Task: estimate the r²SCAN result for HfZn12 (I4/mmm).
Answer: Fermi-level density of states 0.24 per eV per atom